{"compound": "orthorhombic WPt₅ (010)", "space_group": "Cmmm, orthorhombic", "system": "t_film = 5.9 Å", "method": "PET-MAD-S 1.6 (machine-learned potential)", "surface energy [J/m²]": 1.71}
{"compound": "ScAlO3 perovskite", "space_group": "Pnma", "system": "(100) surface, 7.8 Å film", "method": "mBEEF", "remark": "doubtful: it includes the strain energy of another functional's geometry", "surface energy [J/m²]": 1.68}
{"compound": "Co3Pt", "space_group": "I4/mmm", "system": "(100) surface, 5.4 Å film", "method": "HSEsol", "remark": "doubtful: it includes the strain energy of another functional's geometry", "surface energy [J/m²]": 1.94}
{"compound": "orthorhombic InGa₄Sb₅ (100)", "space_group": "Imm2, orthorhombic", "system": "t_film = 8.8 Å", "method": "HSE06", "remark": "doubtful: it includes the strain energy of another functional's geometry", "surface energy [J/m²]": 0.49}